Calculated properties

Crystal, Space group, Case, Method, Remark, Result
Ti3TaRu2, P4/mmm, "Zr substituting for Ta, 1 in 4", DFT (PBEsol), -, density of electronic states g(E) within roughly 0.4 eV on either side of the Fermi level 0.651 states/eV per atom
MgZnS2, P-4m2, "In substituting for Mg, 1 in 8", DFT (PBEsol), -, total spin magnetic moment of the cell 0.926 Bohr magnetons; largest local magnetic moment (spin contribution) 0.205 Bohr magnetons
rhombohedral BaCo2P2O8, "R-3, no. 148", "P_Co^0, relative to the pure elements, supercell of 52 atoms", DFT (r2SCAN), -, defect formation enthalpy ΔHf 1.60 eV
Si4C3Sn, R3m, -, DFT (r2SCAN), -, cell length a 3.360 Å; c lattice constant 34.02 Å
monoclinic ordered NbAs0.25P0.75, "Cm, no. 8", -, DFT (r2SCAN), -, cell length a 15.32 Å; length of lattice vector b 3.376 Å; c lattice constant 12.02 Å
orthorhombic TiMo2TaSi4, "Pmm2, no. 25", "W_Mo (next to 2 Mo, 6 Si and 4 Ta), 1 of 8 replaced", rev-vdW-DF2, -, substitutional energy 0.41 eV
tetragonal Y2AgAl8, "P4/mmm, no. 123", -, DFT (r2SCAN), -, cell length a 4.327 Å; c lattice constant 11.16 Å
hexagonal La2Cu9Mn3P7, "P-6, no. 174", -, hybrid DFT (HSE06), not the ground state, largest local magnetic moment (spin contribution) 4.350 Bohr magnetons
monoclinic Rb2TiBr4I2, "C2/m, no. 12", -, MS0, doubtful: it includes the strain energy of another functional's geometry, formation energy per atom -1.57 eV per atom
tetragonal Ca4BiTe2I, "I4/mmm, no. 139", "H_i^0, relative to the pure elements, supercell of 32 atoms", DFT (PBEsol), doubtful, defect formation enthalpy ΔHf 0.90 eV
monoclinic ScIn4AlN6, "C2, no. 5", "v_N^0 (next to 3 In and 1 Sc), periodic cell with 36 atoms", r²SCAN+D3(BJ), -, total spin magnetic moment of the cell 0.993 Bohr magnetons; largest local magnetic moment (spin contribution) 0.083 Bohr magnetons
orthorhombic Ni5Ag3, "Cmmm, no. 65", -, N12, -, theoretical bandgap energy 0.00 eV
brownmillerite-type C2A, -, "Cd_Al (4-fold site), 1 of 8 replaced", r²SCAN+D3(BJ)-ATM, -, substitutional energy 7.52 eV
monoclinic TiVSi4, "C2/m, no. 12", "Va_Ti^0, periodic cell with 36 atoms", r²SCAN+D3(BJ), -, density of electronic states g(E) within roughly 0.4 eV on either side of the Fermi level 0.346 states/eV per atom
monoclinic Ta8NiB6, "C2/m, no. 12", distant pair, PET-OMAD-S (machine-learned potential), -, defect–defect interaction energy (negative if attractive) -0.022 eV
(100)-oriented tetragonal LaRu2Si2N surface, "I4/mmm, no. 139", 4.1 Å thick layer, r²SCAN+SOC, -, γ_surf 1.96 J m⁻²
monoclinic ordered LaSi0.875Ge0.125, "Cm, no. 8", -, DFT (r2SCAN), -, mean Ge–neighbor distance (2 nearest neighbors) 2.601 Å; mean Si–neighbor distance (2 nearest neighbors) 2.527 Å
orthorhombic CrMn2C, "Cmcm, no. 63", "O_i^0, periodic cell with 24 atoms", DFT (LDA), -, density of electronic states g(E) within roughly 0.4 eV on either side of the Fermi level 0.907 states/eV per atom
Fr2CdTe2, Ibam, "Sb substituting for Te, 1 in 12", DFT (PBEsol), doubtful, theoretical max. energy gap near EF 1.067 eV
orthorhombic MgHfBi, "Fmmm, no. 69", -, DFT (PBEsol), -, density of electronic states g(E) within roughly 0.4 eV on either side of the Fermi level 0.454 states/eV per atom
orthorhombic Hf2TiNi4Si4, "Immm, no. 71", "Ag_Ni, 1 of 12 replaced", DFT (r2SCAN), -, cell length a 3.840 Å; length of lattice vector b 6.300 Å; c lattice constant 12.57 Å; mean dopant–neighbour distance over the 10 closest atoms 2.658 Å; atomic volume change ΔΩ/Ω0 1.964 %
(001)-oriented orthorhombic HfNb2Sb surface, "Cmcm, no. 63", 3.6 Å thick layer, HISS, -, density of electronic states g(E) within roughly 0.2 eV on either side of the Fermi level 0.854 states/eV per atom
monoclinic ordered In0.2Al0.6Ga0.2P0.6As0.4, "Cm, no. 8", -, DFT (PBEsol), -, cell volume per atom 22.3 A^3/atom
(101)-oriented tetragonal CaLa4N4 surface, "I4/m, no. 87", 8.9 Å thick layer, DFT (r2SCAN), -, mean nearest-neighbour distance 2.348 Å; height difference between the highest and lowest nuclei in the film 7.824 Å; min. internuclear distance 2.295 Å
rhombohedral Pd4Ag, "R-3m, no. 166", -, DFT (r2SCAN), -, cell length a 2.778 Å; c lattice constant 34.38 Å
(001)-oriented orthorhombic CaMgS2 surface, "Cmcm, no. 63", 16.4 Å thick layer, rSCAN, -, E_vac − E_VBM 5.41 eV
(010)-oriented orthorhombic RbC surface, "Pnma, no. 62", 7.0 Å thick layer, hybrid DFT (HSE06), -, electron affinity χ 0.82 eV
Cs3PtH5, P4/mbm, "K substituting for Cs (14-fold site), 1 in 12", rSCAN, -, theoretical max. energy gap near EF 2.482 eV; theoretical gap between the highest occupied and lowest unoccupied levels 2.482 eV
tetragonal Y2AuCu4Ga3, "P-4m2, no. 115", "v_Ga^0 (5-fold site), periodic cell with 30 atoms", DFT (r2SCAN), -, average outward displacement of the defect's nearest neighbors -0.564 Å; largest displacement of a host atom 1.729 Å
rhombohedral MgBiO3, "R3, no. 146", "Sc_Mg (site 2 of 2), 1 of 8 replaced", SCAN, doubtful: it includes the strain energy of another functional's geometry, substitutional energy -2.68 eV
(10-10)-oriented rhombohedral La2Sc surface, "R32, no. 155", 3.6 Å thick layer, hybrid DFT (HSE06), -, electron work function 2.74 eV
(100)-oriented orthorhombic CaPtAl surface, "Pnma, no. 62", 3.5 Å thick layer, DFT (r2SCAN), doubtful, density of electronic states g(E) within roughly 0.2 eV on either side of the Fermi level 0.545 states/eV per atom